compound, symmetry, case, functional, remark, result, experiment
AlBiSe, Pnma, on the lattice of AlBiTe, hybrid DFT (HSE06), -, theoretical band gap 1.59 eV, -
Mo4SnS6Se4, P3m1, at 0.5 GPa, DFT (LDA), -, average DOS within approximately ±0.4 eV of the Fermi level 0.511 states/eV per atom, -
TiCo4Pt3, I4/mmm, at 9 GPa, DFT (PBEsol), -, average volume per atom 12.2 A^3/atom, -
Li2O, P42/mnm, -, DFT (PBEsol), -, reciprocal of the direction-averaged inverse hole effective mass 1.577 m0; arithmetic mean of the Voigt and Reuss shear moduli 29.91 GPa; polycrystalline Young's modulus (Hill) 78.49 GPa; elastic constant C11 77.51 GPa; elastic constant C12 73.11 GPa, Li2O (Fm-3m): Young's modulus 140 GPa (ceramic)
KMg4PAs2, P4/mmm, at 1 GPa, TASK, -, theoretical smallest direct gap 2.166 eV, -
Ru6In5Sn, Cmmm, -, AM05, -, average DOS within approximately ±0.4 eV of the Fermi level 0.994 states/eV per atom, -
NbW3S3Se5, P3m1, -, rev-vdW-DF2, -, average volume per atom 19.8 A^3/atom, -
C2H6Mg, P2_1/c, -, CAM-B3LYP, -, theoretical band gap 8.02 eV, -
La2Mo2Al2C, C2/m, cell parameters taken from La2Fe2Al2C, MS0, -, average DOS within approximately ±0.2 eV of the Fermi level 0.821 states/eV per atom, -
Pt5NiPdSi2, I-4m2, +1% biaxial strain in the (001) plane, hybrid DFT (HSE06), -, average DOS within approximately ±0.2 eV of the Fermi level 0.394 states/eV per atom, -
Ta5VRhNi, P1, "P1 configuration, 58% heteroatomic pairs", hybrid DFT (HSE06), -, average DOS within approximately ±0.4 eV of the Fermi level 0.636 states/eV per atom, -
ScIn3S6, R-3, -, revTPSS, doubtful: it includes the strain energy of another functional's geometry, relative energy E_rel (reference: R3 ordering) -8.727 meV per atom, -
MgV2S4, Imm2, at 4 GPa, DFT (r2SCAN), -, a 3.205 Å; unit-cell parameter b 12.88 Å; c 5.471 Å; mass density 3.743 g/cm3; nearest-neighbor distance averaged over all atoms 2.359 Å; mean V-site bond distance (CN = 6) 2.349 Å, -
DyTiFe11C, Imm2, -, DFT (PBE), -, formation energy from the elements -0.10 eV/atom, -
Heusler FeCo2Ge, Fm-3m, -, DFT (PBEsol), -, a 5.666 Å; mass density 8.998 g/cm3; nearest-neighbor distance averaged over all atoms 2.453 Å, a = 5.743 Å
Zr4Cu3, I4/mmm, -, EAM (force field), -, bulk modulus 110 GPa, -